{"formula": "Bi1.917V0.083Te3", "sg": "R-3m", "case": "random alloy", "xc": "r2SCAN+rVV10", "mean nearest neighbour distances (Bi–Te) [Å]": 3.16, "mean nearest neighbour distances (V–Te) [Å]": 2.85}
{"formula": "PbₓSn₁₋ₓSe (x = 0.933)", "sg": "Fm3̄m, #225", "case": "random solid solution", "xc": "r2SCAN+rVV10", "mean nearest neighbour distances (Pb–Se) [Å]": 3.07, "mean nearest neighbour distances (Sn–Se) [Å]": 3.02}
{"formula": "CrₓMn₁₋ₓAs (x = 0.25)", "sg": "P6₃/mmc, #194", "case": "random solid solution", "xc": "r²SCAN", "mean nearest neighbour distances (Cr–Cr) [Å]": 2.94, "mean nearest neighbour distances (Cr–Mn) [Å]": 2.91, "mean nearest neighbour distances (Cr–As) [Å]": 2.58, "mean nearest neighbour distances (Mn–Mn) [Å]": 2.89, "mean nearest neighbour distances (Mn–As) [Å]": 2.59}
{"formula": "Gd₂Ti₀.₇₅Sn₁.₂₅O₇", "sg": "Fd3̄m, #227", "case": "random solid solution", "xc": "r²SCAN", "mean nearest neighbour distances (Ti–O) [Å]": 1.97, "mean nearest neighbour distances (Sn–O) [Å]": 2.05}
{"formula": "Ge₁₋ₓCₓ (x = 0.073)", "sg": "Fd3̄m, #227", "case": "random solid solution", "xc": "r²SCAN", "mean nearest neighbour distances (Ge–Ge) [Å]": 2.45, "mean nearest neighbour distances (Ge–C) [Å]": 2.06, "mean nearest neighbour distances (C–C) [Å]": 3.42}
{"formula": "Ga1.875Y0.125O3", "sg": "C2/m", "case": "random alloy", "xc": "r²SCAN", "mean nearest neighbour distances (Ga–O) [Å]": 1.94, "mean nearest neighbour distances (Y–O) [Å]": 2.16}
{"formula": "SrGa₁.₅Al₂.₅O₇", "sg": "C2/c, #15", "case": "random solid solution", "xc": "r²SCAN", "mean nearest neighbour distances (Ga–O) [Å]": 1.84, "mean nearest neighbour distances (Al–O) [Å]": 1.77}
{"formula": "Cd0.938Pd0.062Se", "sg": "P63mc", "case": "random alloy", "xc": "r2SCAN+rVV10", "mean nearest neighbour distances (Cd–Se) [Å]": 2.64, "mean nearest neighbour distances (Pd–Se) [Å]": 2.53}
{"formula": "Mo0.75Cr0.25Te2", "sg": "P63/mmc", "case": "random alloy", "xc": "r2SCAN+rVV10", "mean nearest neighbour distances (Mo–Te) [Å]": 2.73, "mean nearest neighbour distances (Cr–Te) [Å]": 2.69}
{"formula": "Ba1.5Sr1.5GeO", "sg": "Pnma", "case": "random alloy", "xc": "r2SCAN+rVV10", "mean nearest neighbour distances (Ba–O) [Å]": 2.72, "mean nearest neighbour distances (Sr–O) [Å]": 2.56}
{"formula": "FeₓMn₁₋ₓAl₆ (x = 0.25)", "sg": "Cmcm, #63", "case": "random solid solution", "xc": "r²SCAN", "mean nearest neighbour distances (Fe–Al) [Å]": 2.53, "mean nearest neighbour distances (Mn–Al) [Å]": 2.54}
{"formula": "Ba₂YRu₀.₅Ir₀.₅O₆", "sg": "Fm3̄m, #225", "case": "random solid solution", "xc": "r²SCAN", "mean nearest neighbour distances (Ru–O) [Å]": 1.96, "mean nearest neighbour distances (Ir–O) [Å]": 1.97}